Computed values

Calculations on an In atom (bonded to 5 O; 3.05 Å from the defect) at interstitial H (charge -1; as a hydroxyl; nearest metals Zn at 2.3 Å, Zn at 2.6 Å, In at 2.9 Å, In at 3.0 Å and In at 3.3 Å) in reduced-density amorphous InGaZnO4 (ρ = 5.24 g cm⁻³) with HSE06 on r2SCAN geometries (remark: such values missed their lab check, which had only other elements; a learned potential made the glass; metals trap two of the electrons, and in HSE06 such forms are almost never as stable as charge +1) yield a ¹¹⁵In nuclear quadrupole coupling constant (C_Q) of -239 MHz.